Calculated properties

AgKRbH₃ [P2₁/m, no. 11] by r2SCAN shifted to the HSE06 gap => refractive index at long wavelengths 1.75, electronic permittivity 3.06, refractive index at 589 nm 1.84, birefringence at long wavelengths 0.083, birefringence at 589 nm 0.142, Abbe number 10
Cs3AcBi2Se6 [C2/m] by r2SCAN+rVV10 => mean electron mass 0.70 m_e
C₂₂H₁₂Cl₂N₂O [P-1, no. 2] by r2SCAN+rVV10 => electrons per atom (filled shells, N 2p) 3.2, band centre from the valence band top (filled shells, N 2p) -4.57 eV, electrons per atom (filled shells, Cl 3p) 5.1, band centre from the valence band top (filled shells, Cl 3p) -3.65 eV
Pt₈Ca₃Sr [R3m, no. 160] by DFT-r2SCAN => colour CIELAB (L*) 81, colour CIELAB (a*) -1, colour CIELAB (b*) 7, colour CIELAB (C*) 7